Calculated properties

PBEsol+DMFT gives Mn6Pt2PdNi (space group P4mm) a largest lasting magnetic moment of any d shell in the paramagnetic regime of 3.839 Bohr magnetons and a max. d-shell μ_inst of 3.948 Bohr magnetons.

PBEsol+DMFT predicts that RhIrBaO6 (space group P312) has a largest lasting magnetic moment of any d shell in the paramagnetic regime of 0.043 Bohr magnetons and a max. d-shell μ_inst of 1.282 Bohr magnetons.